DFT results

compound, case, method, integrated spin density summed over all O sites [electrons], integrated spin density summed over all Pt sites [electrons], integrated spin density summed over all Ti sites [electrons]
rutile (titanium(IV) oxide), "substitutional Pt impurity at the Ti site, charge +1, spin 1/2, about C1 symmetry", PBEsol on HSE06 geometries, 0.74, 0.29, -0.03